Simulation summary

Formula & System & Method & Effective coordination number of Be & Mean bond length of Be [Å] & Effective coordination number of Hf & Mean bond length of Hf [Å] & Effective coordination number of O & Mean bond length of O [Å] \\
\hline
Be-doped polar orthorhombic HfO$_2$ (Pca2₁) with Be on 3.12% of cation sites and charge-compensating vacancies on 1.56% of O sites & on a (001) polar-phase template at -2% epitaxial strain, in its own energetically favored orientation, one Hf$_{31}$BeO$_{63}$ quasirandom configuration & r2SCAN+rVV10 & 3.0 & 1.573 & 6.6 & 2.125 & 3.3 & 2.100 \\